At the RPBE level, Ge diffusion along the coincidence-site-lattice interface between Cu(111) and N-terminated WC-structured TaN(0001) (surface cell ratio 4:3, misorientation 30°, ε1 = -0.6% and ε2 = -0.6% in TaN) (remark: the same calculation in r2SCAN missed its lab check; an idealized interface) shows a migration energy of the Ge–vacancy pair on Cu sites along [1̄01] of 0.71 eV and a migration energy of the Ge–vacancy pair on Cu sites along [12̄1] of 0.71 eV.